{"compound": "beta-Si3N4", "space_group": "P63/m", "system": "Ge on Si's site next to O on N's site, charge 0, spin 1/2, on the N site with 3 Si at a mean 1.73 Å, about Cs symmetry, nucleus: N with 2 Si at 1.72 Å and 1 Ge at 1.84 Å, 1.84 Å from the atom with the most spin", "method": "DD-PBE0 on HSE06 geometries", "remark": "this charge is never the stable one", "a_iso(¹⁴N) [MHz]": 12.4, "dipolar hyperfine coupling T of ¹⁴N (A∥ = A_iso + 2T) [MHz]": 7.76, "quadrupolar coupling constant C_Q for nitrogen-14 [MHz]": -1.98, "local spin population from Voronoi analysis [electrons]": 0.134}
{"compound": "hexagonal GaN", "system": "boron at the gallium position paired with boron at the gallium position, charge +1, spin 1/2, about C1 symmetry, nucleus: N with 1 B at 1.64 Å and 3 Ga at 1.99 to 2.01 Å, 2.49 Å from the atom with the most spin", "method": "HSE06", "a_iso(¹⁴N) [MHz]": 16.9, "dipolar hyperfine coupling T of ¹⁴N (A∥ = A_iso + 2T) [MHz]": 4.17, "quadrupolar coupling constant C_Q for nitrogen-14 [MHz]": 0.90, "asymmetry parameter η": 0.38, "local spin population from Voronoi analysis [electrons]": 0.079, "s contribution to the site's PAW-sphere spin magnetisation [electrons]": 0.007}